Calculated properties

Within isotropic Eliashberg theory in r²SCAN, Ca3AgAl3Ge2 (calcium silver aluminum germanide) [P-62m, No. 189] is found to have a r2SCAN superconducting transition temperature from isotropic Eliashberg theory including any spin-orbit correction of 0.0 K.
Within isotropic Eliashberg theory in r²SCAN, Ba3Nb2O7 (barium niobium oxide) [I4/mmm, No. 139] is found to have a r2SCAN superconducting transition temperature from isotropic Eliashberg theory including any spin-orbit correction of 0.0 K.